Calculated properties

At the G0W0 from PBEsol level, L12 AgAu3 in Pm-3m (start: PBEsol) shows an electron lifetime at 2 eV (G0W0 on PBEsol) of 16.5 fs, a PBEsol+G₀W₀ inelastic mean free path (IMFP) of 2 eV electrons of 24.5 nm, a τh at 2 eV (G₀W₀, PBEsol starting point) of 23.0 fs, a hole λ_inel (2 eV, G₀W₀ on PBEsol) of 7.3 nm and a PBEsol+G₀W₀ inelastic mean free path (IMFP) of 5 eV electrons of 4.3 nm.